DFT results

A (0001) slab of TiZn3 in P6_3/mmc, No. 194 (10.7 Å film) was studied in r2SCAN meta-GGA, where its mean nearest-neighbour distance equals 2.641 angstrom, its slab thickness between the outermost nuclei equals 8.697 angstrom and its minimum distance between any two atoms equals 2.628 angstrom.
Within HSE06 hybrid DFT, Cu2Al3 in P-3m1 is found to have a density of states N(E) averaged over approximately EF ± 0.4 eV of 0.203 states/eV per atom.
ordered Cd0.2Hg0.8Te in I-4m2, No. 119 was studied in GGA-PBEsol, where its bulk modulus equals 42 GPa.
Within r2SCAN meta-GGA, a (1 0 0) slab of CaMgBi in I4/mmm, No. 139 (6.8 Å film) (remark: doubtful) is found to have a density of states N(E) averaged over approximately EF ± 0.2 eV of 0.402 states/eV per atom.